With r2SCAN+rVV10, we obtain for triclinic Sm(SeO₄)(OH) (P-1) a bulk modulus B0 of 67 GPa.
Calculations on orthorhombic Ta₂MoN₅(001) (Cmcm) with r2SCAN+rVV10 yield an E_surf of 1.51 J/m2.
With DFT (r2SCAN), we obtain for rhombohedral MnFe₅Si₄ (R-3m) a heat of formation of -0.25 eV atom⁻¹.
Calculations on SrGeTeO6 (P312) with DFT (r2SCAN) yield a calculated energy band gap of 4.03 eV.
Calculations on orthorhombic RuOsTe₄ (P2₁2₁2) with r2SCAN+rVV10 yield a modulus of rigidity (G) of 82 GPa and a Young's modulus E of 202 GPa.
Calculations on monoclinic Ca₂Ag₅Bi₅Ge₅(OH)Se₁₆F (P2₁/m) with r2SCAN+rVV10 yield a crystallographic density Dx of 6.81 g/cm³ and a crystal binding energy relative to isolated atoms of 3.49 eV atom⁻¹.
With hybrid DFT (HSE06), we obtain for monoclinic SrCaAgIO₆ (Pc) a volume of 13.9 Å³/atom.
Calculations on orthorhombic V₂W₂O₁₁ (Pbam) with DFT (r2SCAN) yield a volume of 14.5 Å³/atom.